Calculated properties

According to r2SCAN on HSE06 geometries, the vacancy-lithium pair (V(Si)–Li(i)) in c-Si (charge +1, spin 1, about Cs symmetry, nucleus: Si with 3 Si at 2.31 to 2.35 Å and 1 Li at 2.46 Å, with the most spin, mean of 2 alike) has a net spin within the atom's Voronoi cell of 0.351 electrons.
At the HSE06 level, an indium atom occupying a silicon lattice site in 4H-SiC (P63mc) (4H polytype, charge 0, spin 1/2, on the hexagonal site of Si, about C1 symmetry, nucleus: Si with 4 C at 1.86 to 1.90 Å, 1.86 Å from the atom with the most spin) shows a net spin within the atom's Voronoi cell of 0.009 electrons, a site-projected net spin of s character (PAW sphere) of -0.003 electrons, an atomic p spin population ρ_p (PAW sphere) of 0.001 electrons and a d contribution to the site's PAW-sphere spin magnetisation of 0.011 electrons.